Pd2CuAl (P4/mmm)
functional: HSE
volume: 14 Å³/atom

Sr2Rh2Ni (Immm)
functional: MVS
density of states within about 0.2 eV of the Fermi level: 0.863 states/eV per atom

CrGaF6 (P3)
functional: GGA-PBEsol
volume: 12 Å³/atom

AsOF (Cc, monoclinic), +2% biaxial strain in the (100) plane
functional: TASK
mean electron effective mass: 1.05 m_e

Al2GaP3 (P3m1, trigonal)
functional: PBEsol+D3(BJ)
lowest optical phonon at the zone centre (negative if imaginary): 76.75 cm⁻¹

TiHf3S2Se6 (C2/m, monoclinic)
functional: DFT-LDA
remark: doubtful: the gap is so narrow that the bands may be crossed or inverted
calculated smallest direct gap: 0.070 eV

NbSr3N3 (Cmcm, orthorhombic), on the lattice of Ca3NbN3
functional: PET-OMat-S (machine-learned potential)
bulk modulus: 123 GPa

GaAu2Mg (Fm-3m, cubic), +2.4% biaxial strain in the (001) plane, other dimensions held
functional: r²SCAN
remark: doubtful
energy relative to the unstrained cell: 10.45 meV/atom

Pt3Co4Ti (I4/mmm, tetragonal), at 9 GPa
functional: r²SCAN
remark: doubtful
spin polarisation near the Fermi level: -44.72 %

FeMn5Co6 (C2/m, monoclinic)
functional: MACE-MPA-0 (machine-learned potential)
remark: without LO-TO splitting
highest zone-center phonon frequency: 204 cm-1

NaCs2NF6 (Fm-3m, cubic)
functional: r²SCAN+D3(BJ)
volume: 15 Å³/atom

KNbO3 (P4mm), +2% biaxial strain in the (110) plane, other dimensions held
functional: DD-RSH-CAM
calculated band gap: 3.8 eV

Al3Cu3PtCo (P4mm, tetragonal), on the lattice of CoPtNi3Al3
functional: r²SCAN
mean distance to the nearest neighbour: 2.461 Å
mean distance from the Cu site to its first shell of neighbours: 2.646 Å

ZrIr7 (Fm-3m)
functional: PET-OMat-S (machine-learned potential)
volume: 15 Å³/atom

Cu2PdAuSn2 (P4/nmm)
functional: GGA-PBEsol
density of states within about 0.4 eV of the Fermi level: 0.326 states/eV per atom

Sn2AuPdLa (P4/nmm, tetragonal), +1.5% uniaxial strain along [110], other dimensions held
functional: GGA-PBEsol
density of states within about 0.2 eV of the Fermi level: 0.411 states/eV per atom
energy relative to the unstrained cell: 1.774 meV/atom
uniaxial stress, positive in tension: 1.823 GPa